InAlPAs (space group Pmm2, No. 25), neutral missing aluminum atom (next to 4 As), relative to the pure elements, supercell of 32 atoms; HSE (remark: doubtful: it includes the strain energy of another functional's geometry); formation enthalpy 4.8 eV
CaPd6Bi (space group P4/mmm, No. 123), zirconium on the calcium site, substituted fraction x = 1/4; GGA-PBEsol; near-Fermi-level density of states (DOS, window half-width ≈ 0.4 eV) 0.468 states/eV per atom
Pt2AgSn4 (space group R-3m, No. 166), gallium on the tin site (4-fold site), substituted fraction x = 1/16; GGA-PBEsol; substitution energy -0.1 eV
Sr2Mg3Ag2 (space group C2/m, No. 12), zinc on the magnesium site (next to 4 Ag and 2 Mg), substituted fraction x = 1/12; r²SCAN; near-Fermi-level density of states (DOS, window half-width ≈ 0.4 eV) 0.509 states/eV per atom
MgZr2N3 (space group Pnma), Zn substituting for Mg, 1 in 8; LDA; near-Fermi-level density of states (DOS, window half-width ≈ 0.4 eV) 0.169 states/eV per atom
zinc-blende GaN (space group F-43m), B substituting for Ga, 1 in 16; HSE (remark: doubtful: it includes the strain energy of another functional's geometry); substitution energy 0.4 eV
FeCo4(0001) (space group R-3m, No. 166), thickness t = 4.0 Å; PBEsol+DMFT; largest lasting magnetic moment of any d shell in the paramagnetic regime 2.554 Bohr magnetons; maximum instantaneous local moment of a d shell 2.754 Bohr magnetons
ScI3, Y substituting for Sc in a sheet, 1 in 8; HSE; calculated widest gap in the density of states around E_F 3.399 eV; calculated electronic gap between occupied and empty levels 3.399 eV
Ru2CoNi2Al5 (space group P4/mmm, No. 123), neutral missing nickel atom, 40 atoms per supercell; GGA-PBEsol; near-Fermi-level density of states (DOS, window half-width ≈ 0.4 eV) 0.523 states/eV per atom; spin polarisation near the Fermi level 3.09 %; largest local magnetic moment (spin contribution) 0.450 Bohr magnetons
ZrTaCSn (space group P-3m1), B substituting for C (next to 6 Zr), 1 in 8; r²SCAN (remark: doubtful); substitution energy 0.9 eV
Y2Ir6AlB3 (space group P-6m2, No. 187); r²SCAN; atomic volume 14 A^3/atom
Th5Pb4 (space group P63/mcm, No. 193), tin on the lead site (8-fold site), substituted fraction x = 1/16; HSE; near-Fermi-level density of states (DOS, window half-width ≈ 0.4 eV) 0.600 states/eV per atom
Pd3Ni3Ag2Sn4 (space group P2/m, No. 10); optB88-vdW; near-Fermi-level density of states (DOS, window half-width ≈ 0.4 eV) 0.388 states/eV per atom
LiYbPb, slab cut parallel to the (11-20) plane, about 10 Å thick, with silver in place of the outermost lithium; HISS (remark: doubtful: this k-mesh is coarse for a metal); electron work function 3.8 eV
Pb3CdSSe3, two-dimensional (2D) nanosheet; GGA-PBEsol (remark: doubtful); ionisation energy 4.6 eV
NaRaIrH6 (space group F-43m); GGA-PBEsol; formation energy per atom -0.5 eV atom⁻¹
CsZnInP2 (space group C2/m), (010) surface, 6.2 Å film; HISS (remark: doubtful: it includes the strain energy of another functional's geometry); surface energy γ 0.6 J/m²
CoAgAl2(1 1 0) (space group Fm-3m, No. 225), thickness t = 8.5 Å; GGA-PBEsol; electron work function 4.7 eV
SiGe (space group C2/m); optB88-vdW; calculated bandgap 0.7 eV [expt.: Si0.5Ge0.5 (alloy, amorphous): optical gap = 1.45 eV (film, hydrogenated a-Si,Ge:H, about 50 at.% Ge, glow discharge, Tauc plot)]
Ta6WMo5 (space group C2/m); HSE; near-Fermi-level density of states (DOS, window half-width ≈ 0.4 eV) 0.640 states/eV per atom
Co2Ni8Zn(1 0 0) (space group C2/m, No. 12), thickness t = 6.1 Å; HISS (remark: doubtful: it includes the strain energy of another functional's geometry); surface energy γ 1.2 J/m²
TiTaN (space group P3m1), Zr substituting for Ti, 11.1% Zr; GGA-PBEsol; near-Fermi-level density of states (DOS, window half-width ≈ 0.4 eV) 0.337 states/eV per atom
SbSeCl, nitrogen on the selenium site in a sheet, substituted fraction x = 1/10; HISS (remark: doubtful); electron affinity (EA) 6.5 eV
BaIn2O4 (space group P21/m, No. 11); r²SCAN; median optical transition energy 8.692 eV
LaZnSi (space group P-6m2, No. 187), silver on the zinc site, substituted fraction x = 1/8; OFR2; near-Fermi-level density of states (DOS, window half-width ≈ 0.4 eV) 0.624 states/eV per atom
Ti5Cu3 (space group Im-3m, No. 229); LDA; atomic volume 14 A^3/atom
BiGaO3 (space group Pnma), neutral Ga vacancy, 40-atom cell, from the pure elements; GGA-PBEsol; formation enthalpy 5.9 eV
delta-MoN (space group P63mc), Ag substituting for Mo (site 1 of 2), 1 in 16; HSEsol; near-Fermi-level density of states (DOS, window half-width ≈ 0.4 eV) 0.257 states/eV per atom
UAsS(1 0 0) (space group I4/mmm, No. 139), thickness t = 7.6 Å; LDA; total magnetic moment per atom 0.6 Bohr magnetons per atom
Cu2Ge3O8(1 0 0) (space group C2/m, No. 12), thickness t = 14.4 Å; MACE-MPA-0 (machine-learned potential) (remark: not the ground state); surface energy γ 0.4 J/m²
Ti3Cu2 (space group I4/mmm, No. 139); r²SCAN; atomic volume 15 A^3/atom
Ce2Ru2Al (space group Cmce, No. 64); GGA-PBEsol; formation energy per atom -0.4 eV atom⁻¹